Crystal; System; Method; Remark; ⁶⁷Zn quadrupole coupling constant (C_Q) [MHz]
low-density amorphous structure of InGaZnO4 at 4.75 grams per cubic centimetre; "Zn atom (bonded to 4 O; 2.66 Å from the defect) at interstitial H (charge +1; as a hydroxyl; nearest metals Zn at 2.3 Å, Zn at 2.4 Å, In at 2.6 Å, Zn at 2.7 Å and Ga at 2.9 Å)"; HSE06 on r2SCAN geometries; "such values missed their lab check; a learned potential made the glass"; -24.5